formula & symmetry & system & functional & remark & result \\
\hline
InGaZnO4 (IGZO) & P2/m & substitutional lithium impurity at the zinc site, cation-ordered structure, lowest-energy configuration for each charge state & HSEsol & not checked against measurements & relaxation volume (charge 0) -0.6 Å³ \\
amorphous SiO2 surface bearing 4.1 OH groups per nm² & - & reaction O-H* + RuO4 → O-RuO3(OH)* at a full inhibitor layer of methanesulfonic acid (bound by MeSO3H + OH* → CH3SO3* + H2O; 3.4 per nm²), less one molecule per cell,, 1.45 nm² surface unit cell & HSE06-D3(BJ)//r2SCAN+rVV10 & not checked against measurements; one patch of a glass that a learned potential made; the slab has a lower form & transition-state energy (relative to the separated reactants) 0.99 eV; activation barrier (from the adsorbed state) 1.62 eV; shift of the transition-state energy by the inhibitor (inhibited less uninhibited surface, each at its best site) 0.18 eV; reaction energy (from the separated reactants to the adsorbed products) 0.73 eV \\